When ordered Ta₀.₅Nb₀.₅B₂ [Pmma] (2:2 superlattice) is calculated with DFT (r2SCAN), the electron-phonon coupling constant λ is 0.911 and the electronic mean free path at room temperature is 5.964 nm.
When Ta₂ZrSi₆ [C222] is calculated with DFT (r2SCAN), the electron-phonon coupling constant λ is 0.254 and the electronic mean free path at room temperature is 17.01 nm.
We ran DFT (r2SCAN) on NbSn [P2₁3] and found that its electron-phonon coupling constant λ is 0.405 and its electronic mean free path at room temperature is 5.270 nm.
When Ca₂Ga₂In [Immm] is calculated with DFT (r2SCAN), the electron-phonon coupling constant λ is 0.650 and the electronic mean free path at room temperature is 5.292 nm.
We ran DFT (r2SCAN) on rock-salt HfN [Fm3̄m] and found that its electron-phonon coupling constant λ is 0.953 and its electronic mean free path at room temperature is 4.364 nm.
We ran DFT (r2SCAN) on Sr2Pt2In [Immm] and found that its electron-phonon coupling constant λ is 0.397 and its electronic mean free path at room temperature is 7.543 nm.
We ran DFT-PBEsol on TaW [Cmmm] and found that its electron-phonon coupling constant λ is 0.392 and its electronic mean free path at room temperature is 11.38 nm.
When La₂AlSi₂ [Immm] (at the lattice parameters of La₂InSi₂) is calculated with DFT (r2SCAN), the electron-phonon coupling constant λ is 0.858 and the electronic mean free path at room temperature is 2.976 nm.